First-principles data

crystal	symmetry	theory	result
NaNbOBr4	C2	rev-vdW-DF2	calculated direct band gap 1.53 eV
Cu1 Li6 N3	P2/c	r2SCAN meta-GGA	ΔH_f -0.16 eV atom⁻¹